Calculated properties

When substitutional boron on the aluminum site ($\mathrm{B_{Al}}$) in GaAl$_7$N$_8$ in Cm, no. 8 (ordered alloy, 4b site with 4 N nearest neighbors at an average distance of 1.89 Å, under the growth conditions most favorable for the defect, Δμ_B = -1.45 eV and Δμ_Al = -1.96 eV relative to the elemental phases) is calculated with r2SCAN with HSE06 band edges (remark: not checked against measurements), the formation energy E$_f$ of the defect with charge +1 for a Fermi level at the top of the valence band is 1.94 eV, the formation energy E$_f$ of the defect with charge 0 for a Fermi level at the top of the valence band is 2.02 eV, the formation energy E$_f$ of the defect with charge -1 for a Fermi level at the top of the valence band is 7.90 eV and the formation energy for E$_F$ in the middle of the band gap is 2.02 eV. When C on N's site in wurtzite AlN in P63mc (with the pure elements as reservoirs) is calculated with HSE06 (remark: an unsure finite-size correction; not checked against measurements), the formation energy E$_f$ of the defect with charge +5 for a Fermi level at the top of the valence band is 3.67 eV. When substitutional aluminum on the barium site ($\mathrm{Al_{Ba}}$) in rhombohedral BaTiO$_3$ (under the most favourable growth conditions for the dopant, Δμ_Al = -1.62 eV and Δμ_Ba = -2.32 eV relative to the elemental phases) is calculated with r2SCAN with HSE06 band edges (remark: not checked against measurements), the formation energy E$_f$ of the defect with charge +1 for a Fermi level at the top of the valence band is -0.63 eV and the formation energy for E$_F$ in the middle of the band gap is 1.35 eV. When substitutional arsenic on the zinc site ($\mathrm{As_{Zn}}$) in cubic ZnTe (under the most favourable growth conditions for the dopant, Δμ_As = 0 eV and Δμ_Zn = -1.06 eV relative to the elemental phases) is calculated with r2SCAN+rVV10 with HSE06 band edges (remark: not checked against measurements), the formation energy E$_f$ of the defect with charge +1 for a Fermi level at the top of the valence band is 0.57 eV, the formation energy E$_f$ of the defect with charge 0 for a Fermi level at the top of the valence band is 1.80 eV, the formation energy E$_f$ of the defect with charge -1 for a Fermi level at the top of the valence band is 3.23 eV, the formation energy E$_f$ of the defect with charge -2 for a Fermi level at the top of the valence band is 5.47 eV, the formation energy E$_f$ of the defect with charge -3 for a Fermi level at the top of the valence band is 7.60 eV and the formation energy for E$_F$ in the middle of the band gap is 1.73 eV. When Li on Ga's site in β-Ga2O3 in C2/m (on the 4i site with 4 O neighbours at a mean 1.85 Å, with chemical potentials relative to the elements of 0 eV for Li and 0 eV for Ga) is calculated with r2SCAN with HSE06 band edges (remark: a lower state may be missing; not checked against measurements), the formation energy E$_f$ of the defect with charge -2 for a Fermi level at the top of the valence band is 7.77 eV. We ran r2SCAN with HSE06 band edges + a hydrogenic model with r2SCAN's band mass on interstitial Li in 3C-SiC in F-43m (in the growth that favours it most, with chemical potentials relative to the elements of -0.17 eV for Li) (remark: a lower state may be missing; not checked against measurements) and found that its formation energy E$_f$ of the defect with charge 0 for a Fermi level at the top of the valence band is 1.94 eV. We ran r2SCAN with HSE06 band edges on substitutional germanium on the beryllium site ($\mathrm{Ge_{Be}}$) in wurtzite BeO in P6$_3$mc, no. 186 (under the most favourable growth conditions for the dopant, Δμ_Ge = 0 eV and Δμ_Be = -3.18 eV relative to the elemental phases) (remark: not checked against measurements) and found that its formation energy E$_f$ of the defect with charge +1 for a Fermi level at the top of the valence band is 0.31 eV, its formation energy E$_f$ of the defect with charge 0 for a Fermi level at the top of the valence band is 5.34 eV, its formation energy E$_f$ of the defect with charge -1 for a Fermi level at the top of the valence band is 12.81 eV and its formation energy E$_f$ of the defect with charge -2 for a Fermi level at the top of the valence band is 20.67 eV. When iron at an interstitial site ($\mathrm{Fe_{i}}$) in diamond (C) (dopant-favourable growth limit, μ_Fe − μ_Fe(elemental) = 0 eV) is calculated with r2SCAN with HSE06 band edges (remark: a lower state may be missing; not checked against measurements), the formation energy E$_f$ of the defect with charge +1 for a Fermi level at the top of the valence band is 13.36 eV, the formation energy E$_f$ of the defect with charge 0 for a Fermi level at the top of the valence band is 15.06 eV, the formation energy E$_f$ of the defect with charge -1 for a Fermi level at the top of the valence band is 18.57 eV, the formation energy E$_f$ of the defect with charge -2 for a Fermi level at the top of the valence band is 23.40 eV and the formation energy for E$_F$ in the middle of the band gap is 15.06 eV. When interstitial Co in HfO2 in Pca21 (in the growth that favours it most, with chemical potentials relative to the elements of 0 eV for Co) is calculated with r2SCAN with HSE06 band edges (remark: a lower state may be missing; not checked against measurements), the formation energy E$_f$ of the defect with charge +3 for a Fermi level at the top of the valence band is -4.38 eV, the formation energy E$_f$ of the defect with charge +2 for a Fermi level at the top of the valence band is -2.41 eV, the formation energy E$_f$ of the defect with charge +1 for a Fermi level at the top of the valence band is 0.18 eV, the formation energy E$_f$ of the defect with charge 0 for a Fermi level at the top of the valence band is 4.18 eV, the formation energy E$_f$ of the defect with charge -1 for a Fermi level at the top of the valence band is 9.10 eV and the formation energy for E$_F$ in the middle of the band gap is 3.22 eV. When Cl on Se's site in 2H-MoSe2 in P63/mmc (in the growth that favours it most, with chemical potentials relative to the elements of -1.8 eV for Cl and -1.13 eV for Se) is calculated with r2SCAN+rVV10 with HSE06 band edges (remark: not converged with the cell's size; not checked against measurements), the formation energy E$_f$ of the defect with charge 0 for a Fermi level at the top of the valence band is 1.35 eV. We ran r2SCAN+rVV10 with HSE06 band edges on interstitial Ar in alpha-GeTe in R3m (in the growth that favours it most, with chemical potentials relative to the elements of 0 eV for Ar) (remark: a lower state may be missing; not converged with the cell's size; not checked against measurements) and found that its formation energy E$_f$ of the defect with charge -1 for a Fermi level at the top of the valence band is 3.32 eV. We ran r2SCAN+rVV10 with HSE06 band edges on substitutional carbon on the sulfur site ($\mathrm{C_{S}}$) in 2H-WS$_2$ in P6$_3$/mmc, no. 194 (under the most favourable growth conditions for the dopant, Δμ_C = 0 eV and Δμ_S = -1.17 eV relative to the elemental phases) (remark: the defect may not keep this charge in a larger cell; not checked against measurements) and found that its formation energy E$_f$ of the defect with charge -2 for a Fermi level at the top of the valence band is 5.27 eV. When substitutional boron on the oxygen site ($\mathrm{B_{O}}$) in C-type Dy$_2$O$_3$ (Δμ$_i$ = 0 for all elements, relative to the elemental phases) is calculated with HSE06 (remark: the guest's 4f shell is frozen; not checked against measurements), the formation energy E$_f$ of the defect with charge -1 for a Fermi level at the top of the valence band is 13.37 eV and the formation energy E$_f$ of the defect with charge -3 for a Fermi level at the top of the valence band is 24.13 eV. When substitutional vanadium on the aluminum site in zinc-blende AlAs (under the most favourable growth conditions for the dopant, Δμ_V = -1.33 eV and Δμ_Al = -1.25 eV relative to the elemental phases) is calculated with r2SCAN with HSE06 band edges (remark: the defect may not keep this charge in a larger cell; not checked against measurements), the formation energy E$_f$ of the defect with charge +2 for a Fermi level at the top of the valence band is 1.33 eV. We ran r2SCAN+rVV10 with HSE06 band edges + a hydrogenic model with r2SCAN's band mass on substitutional hafnium on the indium site ($\mathrm{Hf_{In}}$) in InSb-I (under the most favourable growth conditions for the dopant, Δμ_Hf = -0.89 eV and Δμ_In = 0 eV relative to the elemental phases) (remark: an unsure finite-size correction; not checked against measurements) and found that its formation energy E$_f$ of the defect with charge 0 for a Fermi level at the top of the valence band is 1.74 eV. When vanadium (V, which isn't a vacancy) on Al's site in alpha-Al2O3 in R-3c (in the growth that favours it most, with chemical potentials relative to the elements of -1.56 eV for V and -3.16 eV for Al) is calculated with r2SCAN with HSE06 band edges (remark: not checked against measurements), the formation energy E$_f$ of the defect with charge +2 for a Fermi level at the top of the valence band is -4.43 eV, the formation energy E$_f$ of the defect with charge +1 for a Fermi level at the top of the valence band is -2.51 eV, the formation energy E$_f$ of the defect with charge 0 for a Fermi level at the top of the valence band is 0.55 eV, the formation energy E$_f$ of the defect with charge -1 for a Fermi level at the top of the valence band is 5.76 eV and the formation energy for E$_F$ in the middle of the band gap is 0.55 eV. When hydrogen at an interstitial site ($\mathrm{H_{i}}$) in InAl$_7$N$_8$ in Cm, no. 8 (alloy with ordered site occupancies, growth conditions best suited to forming the defect, μ_H − μ_H(elemental) = -0.71 eV) is calculated with r2SCAN with HSE06 band edges (remark: a lower state may be missing; not checked against measurements), the formation energy E$_f$ of the defect with charge +1 for a Fermi level at the top of the valence band is -0.92 eV, the formation energy E$_f$ of the defect with charge -1 for a Fermi level at the top of the valence band is 5.50 eV and the formation energy for E$_F$ in the middle of the band gap is 1.35 eV. When interstitial Mo in zinc-blende AlP in F-43m (in the growth that favours it most, with chemical potentials relative to the elements of -0.32 eV for Mo) is calculated with r2SCAN with HSE06 band edges (remark: a lower state may be missing; an unsure finite-size correction; not checked against measurements), the formation energy E$_f$ of the defect with charge +3 for a Fermi level at the top of the valence band is 1.14 eV. We ran r2SCAN with HSE06 band edges on nitrogen at an interstitial site ($\mathrm{N_{i}}$) in cuprite Cu$_2$O (dopant-favourable growth limit, μ_N − μ_N(elemental) = -1.03 eV) (remark: a lower state may be missing; not checked against measurements) and found that its formation energy E$_f$ of the defect with charge +1 for a Fermi level at the top of the valence band is 3.27 eV, its formation energy E$_f$ of the defect with charge 0 for a Fermi level at the top of the valence band is 4.21 eV, its formation energy E$_f$ of the defect with charge -1 for a Fermi level at the top of the valence band is 5.58 eV and its formation energy for E$_F$ in the middle of the band gap is 4.21 eV. When chlorine at an interstitial site ($\mathrm{Cl_{i}}$) in cubic SrTiO$_3$ (dopant-favourable growth limit, μ_Cl − μ_Cl(elemental) = -1.2 eV) is calculated with r2SCAN with HSE06 band edges (remark: a lower state may be missing; not checked against measurements), the formation energy E$_f$ of the defect with charge 0 for a Fermi level at the top of the valence band is 5.64 eV. We ran r2SCAN with HSE06 band edges on copper at an interstitial site ($\mathrm{Cu_{i}}$) in sinoite (Si$_2$ON$_2$) (dopant-favourable growth limit, μ_Cu − μ_Cu(elemental) = 0 eV) (remark: a lower state may be missing; an unsure finite-size correction; not checked against measurements) and found that its formation energy E$_f$ of the defect with charge +2 for a Fermi level at the top of the valence band is -0.96 eV. When substitutional fluorine on the sulfur site ($\mathrm{F_{S}}$) in 2H-MoS$_2$ (under the most favourable growth conditions for the dopant, Δμ_F = -3.49 eV and Δμ_S = -1.49 eV relative to the elemental phases) is calculated with r2SCAN+rVV10 with HSE06 band edges (remark: not checked against measurements), the formation energy E$_f$ of the defect with charge +1 for a Fermi level at the top of the valence band is 0.69 eV, the formation energy E$_f$ of the defect with charge 0 for a Fermi level at the top of the valence band is 1.43 eV, the formation energy E$_f$ of the defect with charge -1 for a Fermi level at the top of the valence band is 2.81 eV and the formation energy for E$_F$ in the middle of the band gap is 1.43 eV. When substitutional indium on the boron site ($\mathrm{In_{B}}$) in cubic BAs in F-43m, no. 216 (under the most favourable growth conditions for the dopant, Δμ_In = -0.78 eV and Δμ_B = -0.24 eV relative to the elemental phases) is calculated with r2SCAN with HSE06 band edges (remark: not converged with the cell's size; the defect may not keep this charge in a larger cell; not checked against measurements), the formation energy E$_f$ of the defect with charge +2 for a Fermi level at the top of the valence band is 4.15 eV and the formation energy E$_f$ of the defect with charge +1 for a Fermi level at the top of the valence band is 3.72 eV. When substitutional antimony on the germanium site ($\mathrm{Sb_{Ge}}$) in alpha-GeSe (under the most favourable growth conditions for the dopant, Δμ_Sb = -0.05 eV and Δμ_Ge = 0 eV relative to the elemental phases) is calculated with r2SCAN+rVV10 with HSE06 band edges (remark: not checked against measurements), the formation energy E$_f$ of the defect with charge +1 for a Fermi level at the top of the valence band is -0.21 eV, the formation energy E$_f$ of the defect with charge -1 for a Fermi level at the top of the valence band is 1.99 eV and the formation energy for E$_F$ in the middle of the band gap is 0.46 eV.